Simulation summary

[rev-vdW-DF2//r2SCAN+rVV10] α-cristobalite SiO2(101) with 4.9 single silanols per nm², reaction O-Zr(MeCp)2(OMe)* + NH3 → O-Zr(MeCp)2(NH2)* + MeOH (co-reactant's ligand exchange; following O-H* + Zr(MeCp)2Me(OMe) → O-Zr(MeCp)2(OMe)* + CH4; the grafted Zr is bonded to one O of the surface), 1.63 nm² cell (remark: r2SCAN+rVV10 missed its lab check on barriers): Ea (from the adsorbed state) = 0.64 eV, energy of the transition state with respect to the infinitely separated reactants = 0.11 eV, reverse barrier, transition-state energy minus that of an intermediate = 0.47 eV, overall activation energy (maximum energy increase from any state to any later state, including desorption) = 1.28 eV
[HSE06-D3(BJ)//r2SCAN+rVV10] amorphous HfO2 surface with an OH density of 6.7 nm⁻², reaction O-AlMe2* + H2O → O-AlMe(OH)* + CH4 (co-reactant's ligand exchange; following O-H* + AlMe3 → O-AlMe2* + CH4; the grafted Al is bonded to one O and one OH of the surface), lateral cell area of 1.19 nm² (remark: r2SCAN+rVV10 missed its lab check on barriers; a higher saddle may lie on the way; one patch of a glass that a learned potential made; other bonds change too; the barrier may be largely the molecule's release from another site): Ea,rev (largest minimum-to-saddle rise) = 1.25 eV